Computed values

Within DFT (r2SCAN), Ba₈Sr₇ZrO₄(O₂)₁₄ in P1 is found to have a volume of 15.8 Å³/atom.
BaCa₂(AsO₄)₂ in C2/c (NM calculation) was studied in r2SCAN+rVV10, where its formation energy equals -2.53 eV/atom.
Tb₃GeSe₂ in Immm was studied in DFT (r2SCAN), where its volume equals 24.7 Å³/atom.
Within r2SCAN+rVV10, the (21-30) surface of Zr5In3Si in P63/mcm is found to have a work function of 4.34 eV.
Within DFT (r2SCAN), Mn2TaSe6 in P-31m is found to have a shear modulus of 16 GPa and a Young's modulus of 41 GPa.
The (110) surface of Tl2HgSnTe4 in I-42m was studied in DFT (r2SCAN), where its ionization energy equals 4.57 eV.
Within the study of adsorption in HSE06+D4 (starting from r2SCAN+rVV10's structures), the (130) face of Zr₃PtC in Cmcm (slab: large) is found to have an adsorption energy of CO by HSE06+D4 of -2.70 eV.
Sc₁₅MnC₈ in P3m1 was studied in DFT (r2SCAN), where its net magnetic moment equals 0.16 μB/atom.
Within DFT (r2SCAN), the (01-13) surface of Sc2Ti4O9 in P-3c1 is found to have a surface energy of 1.36 J/m2.
LiAg7Cd16Al8S32 in I-42m was studied in r2SCANh, where its theoretical band gap with spin-orbit coupling equals 2.49 eV, its density equals 4.26 g/cm³ and its energy above competing phases equals 1 meV/atom.
Mg₁₅CdTa₈N₂₄ in P1 was studied in r2SCANh, where its volume equals 13.2 Å³/atom.
Cd2Ge2AsP3 in C2 was studied in the study of doping limits (r2SCAN, against HSE06's band edges), where its n-type doping limit below the conduction-band bottom equals -0.10 eV and its p-type doping limit above the valence-band top equals -0.09 eV.
Within an optimally tuned hybrid (PBE-based, with a spin-orbit correction), CdIn₂Br₄ in Pbam is found to have a theoretical excess of the least direct gap over the band gap, by the optimally tuned hybrid of 0.01 eV.
AuAlS₂ in P3m1 was studied in DFT (r2SCAN), where its density equals 6.59 g/cm³, its energy above competing phases equals 185 meV/atom and its cohesive energy equals 3.89 eV/atom.
Fe6AlGe in P4/mmm was studied in DFT (r2SCAN), where its largest atomic moment equals 2.58 μB and its magnetisation equals 1.41 T.
Within r2SCAN+rVV10, AgMg₂InS₄ in I4̄2m is found to have a bulk modulus of 61 GPa.
Measurements on BiCuOSe (P4/nmm) find a band gap of 0.82 eV (ZrSiCuAs type). Within hybrid DFT (HSE06), bismuth copper oxyselenide in P4/nmm is found to have a theoretical band gap of 1.13 eV.
Within DFT (r2SCAN), the (210) face of GdAl₃ in Pm3̄m is found to have a work function of 3.38 eV.
Measurements on YGe (Cmcm) find a band gap of 0 eV (metallic, no gap). CrB-type YGe was studied in DFT (r2SCAN), where its theoretical band gap equals 0.00 eV.
RbInO in C2/m was studied in optB86b-vdW, where its formation energy equals -1.20 eV/atom.
The (100) face of spinel cadmium indate was studied in DFT (r2SCAN), where its ionization energy equals 5.87 eV.
The (113̄) face of perovskite SrBiO₃ was studied in r2SCAN+rVV10, where its surface energy equals 0.88 J/m2.
Ba24W7O42(SO6) in Fm-3m was studied in DFT (r2SCAN), where its formation energy equals -2.76 eV/atom.
Within DFT (r2SCAN), Lu17Al6RuO36 in P1 is found to have a formation energy of -3.56 eV/atom.